Computed values

## CuAu-type NaBi
r2SCAN+rVV10 results
volume: 28 Å^3/atom

## VPd2 [Immm], double counting: fixed, bands: pbesol, kelvin: 600
PBEsol+DMFT at 600 K with a fixed double counting, paramagnetic results
energy gap from paramagnetic DMFT: 0.0 eV
DMFT mass enhancement: 1.50
electronic specific heat coefficient γ per formula unit from dynamical mean-field theory: 8.9 mJ/(mol K²)
DMFT long-time local moment along one axis in the paramagnetic state, maximum over sites: 0.60 μ_B
largest instantaneous local magnetic moment along one axis from DMFT: 2.10 μ_B

## TiTaF7 [Cm]
r2SCAN+U+rVV10 results
max. atomic moment: 1.25 μ_B
volume magnetization μ_0M: 0.00 T

## LaPtNbO6 [Pc]
r2SCAN results
formation energy per atom: -2.4 eV atom⁻¹

## Ba2SnMo2N4 [P4/mnc]
r2SCAN results
volume: 19 Å^3/atom

## Ba2CuCoN2 [P2_1/c]
PET-OMat, harmonic, on a structure that the potential relaxed and DFT didn't results
lowest Γ-point optical phonon frequency from a machine-learned potential (negative if imaginary): 29 cm^-1
highest Γ-point phonon frequency without LO-TO splitting (machine-learning potential): 879 cm^-1
lowest phonon frequency at cell-doubling wavevectors from a machine-learning potential (negative if imaginary): 14 cm^-1
most negative phonon frequency (MLIP, 0 if no imaginary modes): 0 cm^-1
maximum phonon frequency (machine-learning potential): 879 cm^-1
MLIP-predicted mean phonon wavenumber: 234 cm^-1

## Cs3BiTe3 [P2_13], light: 520, lifetime: 1, gap: HSE06, bands: semilocal
HSE06, with r2SCAN's spin-orbit correction results
theoretical band-gap energy (E_g) in the PV cell: 1.86 eV

## In2SiS5 [P2_1/c]
r2SCAN+rVV10 results
volume: 29 Å^3/atom

## V5B2As [I4/mcm], (001) slab
r2SCAN results
E_vac − E_F: 4.5 eV

## LiMgPdSn-type VCoRuSi
r2SCAN results
density ρ: 8.14 g/cm3
energy relative to competing phases: 18 meV atom⁻¹
E_coh per atom: 5.63 eV atom⁻¹
total DOS at the Fermi energy: 0.31 per eV per atom

## Li4Fe4GeAs3 [P4mm]
r2SCAN results
density ρ: 4.93 g/cm3
energy relative to competing phases: 49 meV atom⁻¹
E_coh per atom: 3.53 eV atom⁻¹
total DOS at the Fermi energy: 0.25 per eV per atom

## Cu3InAlBi3 [P1]
r2SCAN+rVV10 results
density ρ: 9.06 g/cm3
energy relative to competing phases: 43 meV atom⁻¹
E_coh per atom: 3.37 eV atom⁻¹
total DOS at the Fermi energy: 0.29 per eV per atom

## rock-salt manganese monoxide
r2SCAN+U results
formation energy per atom: -2.0 eV atom⁻¹
measured: formation enthalpy -385 kJ/mol (cubic, 298 K)

## Cr7N [P4/nmm]
r2SCAN results
max. atomic moment: 2.51 μ_B
volume magnetization μ_0M: 0.00 T
modulus of the electron spin polarization P(E_F): 0.00 %

## Cu2HgBeO5 [P-4m2]
r2SCAN+rVV10 results
volume: 11 Å^3/atom

## AlVO2(BO3) [Pmma]
r2SCAN+U results
formation energy per atom: -2.7 eV atom⁻¹

## Mo6Fe5BeB6 [Pmn2_1]
r2SCAN results
volume: 10 Å^3/atom

## dihafnium silicide (Hf2Si) [I4/mcm]
r2SCAN results
formation energy per atom: -0.8 eV atom⁻¹
measured: formation enthalpy -188.3 kJ/mol

## Sr2Mg3O5 [C2/m]
r2SCAN results
theoretical bandgap energy: 4.0 eV

## NaLiHgO2 [Cccm]
HSE06 results
theoretical bandgap energy: 4.0 eV

## Y5C3As [Pbam]
r2SCAN results
volume: 20 Å^3/atom

## AgGaTeI2 [Cm], temperature: 500, phases: crystal
r2SCAN+rVV10 results
volume of the crystal at 500 K from ab initio molecular dynamics: 34.83 Å^3/atom

## manganese monogermanide (MnGe) [P6_3/mmc], no spin
r2SCAN results
density ρ: 8.02 g/cm3
E_coh per atom: 3.25 eV atom⁻¹
total DOS at the Fermi energy: 0.574 per eV per atom

## LiAg3Se2 [P-3m1]
r2SCAN+D4 results
volume: 21 Å^3/atom